compound & space group & case & theory & remark & conduction-band effective mass [m_e] \\
\hline
PtTa2P3F3 & Cm & - & r2SCAN+rVV10 & - & 0.54 \\
Sc$_{5}$GaN$_{6}$ & C2/m & +4.5% [001]/[010] shear strain & DFT-PBE & doubtful: the gap is so narrow that the bands may be inverted & 0.24 \\
ScInAl$_{2}$N$_{4}$ & Imma & Imma configuration, 62% heteroatomic pairs & DFT-PBEsol & - & 0.31 \\
SnSi3O8 & C2/m & - & DFT-PBEsol & - & 0.37 \\
Ge$_{8}$Se$_{3}$Te$_{5}$ & Cm & ε$_{biax}$ = +3% in the (001) plane, all other strains zero & DFT-PBEsol & doubtful: the gap is so narrow that the bands may be inverted & 0.26 \\
Sn$_{2}$GeN$_{4}$ & P2$_{1}$/m & - & DFT-PBEsol & - & 0.13 \\
Tl$_{2}$N$_{2}$O$_{3}$S$_{3}$ & Pm & - & revPBE & - & 1.12 \\
Ge3Si3N8 & Imm2 & +2.25% uniaxial strain along [100], other dimensions held & PBE+D3(BJ) & - & 0.37 \\
Sc2AlGaO6 & R3 & +2.4% biaxial strain in the (0001) plane & DFT-PBE & - & 0.61 \\
SnSi$_{4}$C$_{5}$ & P3m1 & +3% strain applied along the [11-20] axis & rSCAN & - & 0.45 \\
In$_{2}$GaAlN$_{4}$ & Pm & - & DFT (LDA) & - & 0.13 \\
Rb2Sn2O3 & R-3m & +1% biaxial strain in the (0001) plane & AM05 & doubtful: the differences between the cells may be largely numerical noise or rounding & 0.34 \\
BaCaTi2O6 & P4/mmm & -1.6% uniaxial strain along [110] & DFT (r2SCAN) & - & 0.62 \\
yttrium orthoaluminate (YAlO$_{3}$) & Imma & - & DFT-PBEsol & - & 0.79 \\
orthorhombic strontium stannate & Pnma & +1% strain applied along the [010] axis & revPBE+D3(BJ) & - & 0.40 \\
Mg$_{3}$Zn$_{3}$Ga$_{4}$N$_{8}$ & C2 & in the Mg$_{3}$Zn$_{3}$Al$_{4}$N$_{8}$ lattice & DFT (r2SCAN) & - & 0.18 \\
Al3B3N4As2 & Amm2 & - & PBE+D3(BJ) & - & 0.40 \\
Li$_{2}$TaNbO$_{6}$ & R3 & - & DFT (r2SCAN) & doubtful & 1.48 \\
ScYAl$_{2}$O$_{6}$ & I-42m & - & DFT-PBEsol & - & 1.04 \\
sodium lanthanum titanate (NaLaTi$_{2}$O$_{6}$) & P4/mmm & - & PBE+U & doubtful & 0.66 \\
Al$_{6}$As$_{5}$Sb & P3m1 & - & DFT-PBE & doubtful & 0.10 \\
ZrSi$_{2}$O$_{6}$ & C2 & - & DFT-PBE & - & 0.74 \\
Li$_{5}$PS$_{4}$Cl$_{2}$ & Amm2 & +1.5% strain applied along the [010] axis & rev-vdW-DF2 & - & 1.28 \\
InGa$_{3}$S$_{4}$ & P3m1 & - & PBE+D4 & - & 0.18 \\
molybdenum ditelluride (MoTe$_{2}$) & - & isolated sheet & DFT (LDA) & - & 0.56 \\
SnSi$_{2}$C$_{3}$ & P3m1 & - & revTPSS & - & 0.29 \\
Zn2SeTe & P3m1 & - & DFT (LDA) & - & 0.09 \\
CaAl$_{2}$ZrO$_{6}$ & R32 & 3 GPa & DFT-PBEsol & - & 1.80 \\
tungsten dioxydibromide (WO$_{2}$Br$_{2}$) & Pmma & +1% [100] uniaxial strain, lateral dimensions fixed & rev-vdW-DF2 & doubtful & 0.38 \\
YAl3N4 & P3m1 & on the lattice of ScAl3N4 & DFT-PBEsol & - & 0.35 \\
Mg2ZrTiO6 & Fm-3m & - & DFT-PBEsol & - & 0.27 \\
CdMg$_{4}$O$_{5}$ & I-4m2 & - & DFT-PBEsol & - & 0.34 \\